Cs$_{2}$KNaOI$_{2}$ (Immm)
functional: GGA-PBEsol
remark: doubtful: the cell and its end members may not have kept one structure
excess enthalpy over a mechanical mixture of I4/mmm Cs$_{2}$K$_{2}$OI$_{2}$ and I4/mmm Cs$_{2}$Na$_{2}$OI$_{2}$: -2.136 meV/atom